Computed values

We ran DFT (r2SCAN) on ordered Mg0.4Cd0.2Zn0.4S (I-4m2, #119) and found that its pressure coefficient of the band gap dE_g/dP is 56.5 meV/GPa, its calculated slope of Eg versus the natural logarithm of volume is -3.77 eV, its calculated direct-gap volume deformation potential aV is -3.77 eV and its bulk modulus is 66.7 GPa.
When Zn5Zr3 (Cmcm, #63) is calculated with DFT (r2SCAN), the heat of formation is -0.3 eV per atom.
When Ag2Th (P6/mmm, #191) is calculated with DFT (r2SCAN), the incompressibility is 90 GPa.
When Zn2Pt4Rh3 (C2/m, #12) is calculated with DFT (r2SCAN), the nearest-neighbour bond length d(Rh–Zn) is 2.68 angstrom and the nearest-neighbour bond length d(Rh–Pt) is 2.71 angstrom.
When Ca4PdZn3 (Pmm2) is calculated with DFT (r2SCAN), the average Bader charge of Ca is 1.31 e, the average Bader charge of Pd is -1.69 e and the average Bader charge of Zn is -1.19 e.
We ran DFT (r2SCAN) on Y3GeSe2 (Immm) and found that its lightness in the CIE L*a*b* color space is 63, its CIELAB a* (+ red, − green) is 0.00, its CIE 1976 b* coordinate is 0.00 and its chroma in the CIE L*a*b* colour space is 0.00.
We ran DFT (r2SCAN) on TlSr4Al2O9 (I4/mmm) and found that its unscreened Drude ħω_p is 1.79 eV, its lowest bare plasma energy over all polarisations is 0.05 eV, its position of the lowest plasmon resonance is 1.18 eV, its width of the transparent region above the plasmon frequency is 0.67 eV, its absorptance averaged over the solar spectrum in the opaque limit is 84 % and its VLT (10 nm film) is 89 %.
We ran r2SCAN+rVV10 on RbPbPmCl6 (P-31c) and found that its cell volume per atom is 34 Å3/atom.
We ran DFT (r2SCAN) on NbYGe (I4/mmm, #139) and found that its DOS at EF is 0.57 per eV per atom.
When Sn2Ni21B6 (Fm-3m, #225) is calculated with DFT (r2SCAN), the modulus of rigidity is 86.7 GPa, the Young's modulus is 232 GPa, the Poisson's coefficient ν is 0.34, the density is 8.84 g/cc, the bulk modulus is 236 GPa and the universal elastic anisotropy index is 0.05.
We ran hybrid DFT (HSE06) on HgAg2IBr3 (Cm, #8) and found that its calculated smallest valence-to-conduction band separation at the same k-point is 1.84 eV, its bandgap calculated with spin–orbit coupling (SOC) is 1.73 eV and its calculated lowest direct energy gap with spin–orbit effects is 1.73 eV.
We ran DFT (r2SCAN) on Ga2AuZr2 (C2/m, #12) and found that its dNN(Ga–Ga) is 2.46 angstrom, its nearest-neighbour bond length d(Au–Ga) is 2.51 angstrom and its nearest-neighbour bond length d(Zr–Ga) is 2.81 angstrom.
We ran r2SCAN+rVV10 on C10H22O4SeSn2 (P-1, #2) and found that its elastic stiffness C45 is -0.1 GPa, its elastic stiffness C46 is -1.3 GPa and its elastic stiffness C56 is 0.1 GPa.
We ran hybrid DFT (HSE06) on MnMg2BaTe4 (Cmcm, #63) and found that its calculated smallest valence-to-conduction band separation at the same k-point is 1.79 eV and its bandgap calculated with spin–orbit coupling (SOC) is 1.65 eV.
When Pb2BO3Br (P321, #150) is calculated with r2SCAN shifted to the HSE06 gap with spin–orbit coupling, the index of refraction at 589 nm for light polarized perpendicular to the c-axis is 2.13 and the nc(589 nm) is 2.10.
We ran r2SCAN+rVV10 on PaK5Se5 (C2/m, #12) and found that its energy offset between the first and second valence bands is 0.00 eV.
We ran DFT (r2SCAN) on W2InNaO8 (P2/c, #13) and found that its ratio of bulk to shear moduli (K/G) is 2.05, its longitudinal sound velocity is 4.67 km s⁻¹, its transverse wave speed cT is 2.54 km s⁻¹, its Debye velocity is 2.83 km s⁻¹, its ΘD is 365 K and its minimum lattice thermal conductivity is 1.0 W/mK.
We ran DFT (r2SCAN) on Rh5Gd2B4 (Fmmm, #69) and found that its n(Gd 5d) per atom summed over filled states is 2.0, its Gd 5d-band center vs. EF (occupied states) is -3.22 eV, its n(Gd 4f) per atom summed over filled states is 7.1, its Gd 4f-band center vs. EF (occupied states) is -5.60 eV, its n(Rh 4d) per atom summed over filled states is 8.1 and its Rh 4d-band center vs. EF (occupied states) is -3.77 eV.
We ran r2SCAN+rVV10 on ThTm3Rb3Te8 (R-3m, #166) and found that its effective hole mass parallel to the ab plane is 0.45 m_0 and its effective hole mass along the crystallographic c axis is 7.5 m_0.
When Al4Zn4Mg5 (I4/m, #87) is calculated with DFT (r2SCAN), the elastic stiffness C16 is -6.7 GPa.
We ran DFT (r2SCAN) on Bi2SnPd8 (Immm, #71) and found that its plasma frequency is 4.78 eV, its vF,rms is 6.41 ×10⁵ m/s, its electrical resistivity times electron MFP is 15.0 ×10⁻¹⁶ Ω m², its lowest plasma frequency ωp is 3.72 eV, its maximum plasma frequency is 6.13 eV and its ρλ product along the best axis is 10.2 ×10⁻¹⁶ Ω m².
We ran DFT (r2SCAN) on RhU2Si3 (P6/mmm, #191) and found that its EFG Vzz (Rh) is 11.2 ×10²¹ V/m², its asymmetry parameter η of the Rh EFG tensor is 0.02, its EFG Vzz (Si) is 1.95 ×10²¹ V/m² and its asymmetry parameter η of the Si EFG tensor is 0.86.
When CuNaSe3 (C2/c, #15) is calculated with DFT (r2SCAN), the cell volume per atom is 24 Å3/atom.
We ran DFT (r2SCAN) on Rh5Ba2Si4 (Fmmm, #69) and found that its plasma frequency is 3.13 eV, its vF,rms is 3.51 ×10⁵ m/s, its electrical resistivity times electron MFP is 20.2 ×10⁻¹⁶ Ω m², its lowest plasma frequency ωp is 2.02 eV, its maximum plasma frequency is 4.29 eV and its ρλ product along the best axis is 12.0 ×10⁻¹⁶ Ω m².
When Zn8Pt2Co (Immm, #71) is calculated with DFT (r2SCAN), the plasma frequency is 3.73 eV, the vF,rms is 4.94 ×10⁵ m/s, the electrical resistivity times electron MFP is 19.9 ×10⁻¹⁶ Ω m², the lowest plasma frequency ωp is 3.33 eV, the maximum plasma frequency is 3.99 eV and the ρλ product along the best axis is 18.4 ×10⁻¹⁶ Ω m².
We ran r2SCAN+rVV10 on ZnSbN (Cm, #8) and found that its Im ε_inter at ħω = 0.5 eV is 1.3, its Im ε_inter at ħω = 0.75 eV is 8.6, its Im ε_inter at ħω = 1 eV is 9.7, its Im ε_inter at ħω = 1.25 eV is 4.4, its Im ε_inter at ħω = 1.5 eV is 4.5 and its Im ε_inter at ħω = 2 eV is 2.2.
We ran DFT (r2SCAN) on ordered Mg0.75Zn0.25Pt (I4/mmm, #139) and found that its nearest-neighbour bond length d(Mg–Pt) is 2.69 angstrom and its nearest-neighbour bond length d(Pt–Zn) is 2.69 angstrom.
We ran DFT (r2SCAN) on WY2Ba3O9 (P-3m1, #164) and found that its modulus of rigidity is 73.3 GPa, its Young's modulus is 186 GPa, its Poisson's coefficient ν is 0.27, its density is 6.54 g/cc, its bulk modulus is 132 GPa and its universal elastic anisotropy index is 0.38.
We ran r2SCAN+U on CaNi2P4O14 (P1, #1) and found that its magnetic moment per atom is 0.0 μB per atom.
We ran DFT (r2SCAN) on Cs3GdV2O8 (P-3m1) and found that its local magnetic moment on Gd is 6.86 μ_B.
When AmRb2O4 (I4/mmm, #139) is calculated with DFT (r2SCAN), the magnitude of the Am spin magnetic moment with spin-orbit coupling is 2.70 μ_B.
We ran r2SCAN+rVV10 on YLa2As3 (I4/mmm, #139) and found that its Im ε_inter at ħω = 3 eV is 9.1 and its Im ε_inter at ħω = 5 eV is 8.2.